First-principles data

r2SCAN predicts that C_O with an additional H near the a-SiO2/a-InGaZnO4 interface, model 2 (1.9 Å into the a-InGaZnO4 from interface 1) (remark: one site in one model; one charge is only metastable; the passivant doesn't stay bonded at the defect; includes a wider rearrangement of the stack; an unsure charge correction; its depth differs with its charge; the same calculation in HSE06 missed its lab check) has a thermodynamic charge-state transition energy (+5/+4) measured from the valence band top of amorphous InGaZnO4 of 3.53 eV.